Cs2PtF2Br2 (Pmm2) by SevenNet-0 (machine-learned potential) -> modulus of rigidity (Hill average) 4.52 GPa, Young's modulus (Voigt–Reuss–Hill average) 11.72 GPa, Poisson's ratio ν_H in the Hill approximation 0.297, polycrystalline longitudinal elastic wave velocity v_l 1.874 km s⁻¹, transverse sound velocity v_t of the polycrystalline aggregate 1.007 km s⁻¹, Debye temperature (elastic) 102.3 K
CoCu2In (P4/mmm) by MACE-MPA-0 (machine-learned potential) -> modulus of rigidity (Hill average) 46.55 GPa, Young's modulus (Voigt–Reuss–Hill average) 123.6 GPa, c11 144.7 GPa, c12 118.9 GPa, c13 93.19 GPa, c33 177.9 GPa